{"formula": "ZnBe₃Te₄ (101̄1)", "sg": "P3m1, No. 156", "xc": "r2SCAN+rVV10", "remark": "may be polar", "γ_surf [J/m^2]": 0.5}
{"formula": "BaCaMg4N4", "sg": "P-3m1", "case": "(01-11) surface", "xc": "r²SCAN", "γ_surf [J/m^2]": 0.8}
{"formula": "Zr₆Pd₂Au (110)", "sg": "I4/mmm, No. 139", "xc": "r²SCAN", "γ_surf [J/m^2]": 1.8}
{"formula": "Se₈S (110)", "sg": "C2, No. 5", "xc": "r²SCAN", "γ_surf [J/m^2]": 0.1}